Computed values

| formula | symmetry | case | theory | remark | result | measured |
|---|---|---|---|---|---|---|
| IrCu₅Al | R3m, No. 160 | - | PET-OMAD-S (machine-learned potential) | - | enthalpy of formation 0.01 eV atom⁻¹ | - |
| TiNbSb | Pnma | - | PET-OMat-S (machine-learned potential) | without LO-TO splitting | ω_max(Γ) 281 cm-1 | - |
| Ag₃TlZrS₄ | P4̄3m, No. 215 | +1% biaxial strain in (001), no Poisson relaxation | HSE06 | - | calculated E_g 2.86 eV | - |
| Fe5Si | P-3m1 | -0.5% biaxial strain in the (0001) plane | r2SCAN+rVV10 | - | net magnetization 2.04 Bohr magnetons per atom | - |
| CsCuBr₂ | P4/nmm, No. 129 | - | r2SCAN | without LO-TO splitting | ω_max(Γ) 177 cm-1 | - |
| ScHfTi₅Nb | Amm2, No. 38 | - | PBEsol | - | enthalpy of formation 0.07 eV atom⁻¹ | - |
| MoO3-II | P21/m | - | EV93 | - | calculated E_g 2.07 eV | MoO3 (orthorhombic layer structure, Pbnm, Pnma): band gap 3.05 eV (298 K) |
| Mg₃VNi₄ | R3̄m, No. 166 | -0.8% [112̄0] uniaxial strain | BEEF-vdW | - | N(E) within ~0.2 eV of E_F 0.808 states/eV per atom | - |
| SiSn | P3̄m1, No. 164 | - | GLLB-SC | doubtful | calculated lowest direct bandgap 0.589 eV | - |
| HfTa3Nb3C7 | R3m | - | r2SCAN | - | mean atomic volume 11.4 Å³/atom | - |
| MgAl2O4 spinel | Fd-3m | -0.5% biaxial strain in the (110) plane | SCAN | doubtful | directionally averaged hole effective mass (harmonic mean) 2.337 m_0 | - |
| CClN | Pmmn, No. 59 | - | rev-vdW-DF2 | - | calculated lowest direct bandgap 5.660 eV | - |
| B₇N₂P₅ | I4̄m2, No. 119 | - | r2SCAN | - | mean atomic volume 10.0 Å³/atom | - |
| Ga₈P₃Sb₅ | P3m1, No. 156 | - | r2SCAN | - | enthalpy of formation -0.25 eV atom⁻¹ | - |
| Y6WS12 | R-3 | -2.4% biaxial strain in the (0001) plane, other dimensions held | GLLB-SC | - | directionally averaged hole effective mass (harmonic mean) 0.653 m_0 | - |
| TiNbGa₂As₂ | P4mm, No. 99 | lattice fixed to that of TiNbSi₂As₂ | HSE06 | - | elastic constant C33 275.0 GPa; elastic constant C44 58.87 GPa; Poisson's ratio ν_H in the Hill approximation 0.297; aggregate compressional wave velocity V_P 6.075 km s⁻¹; polycrystalline transverse sound velocity 3.265 km s⁻¹; Debye temperature Θ_D from the average sound velocity 433.8 K | - |